First-principles data

We ran r²SCAN on Al1 Sr5 Zn2 (I4/mcm) and found that its V_zz(Zn) is -1.89 ×10²¹ V/m², its EFG asymmetry parameter η at the Zn site is 0.83, its magnitude of e²qQ/h at the Zn site is 5.59 MHz, its Zn NQR frequency ν_NQR (highest line) is 1.52 MHz, its V_zz(Al) is 0.68 ×10²¹ V/m² and its EFG asymmetry parameter η at the Al site is 0.00. We ran r²SCAN on Hf3InC2 MAX phase and found that its CIE L* is 75, its a* is -3, its b* (CIELAB color) is 2 and its CIELAB chroma is 3.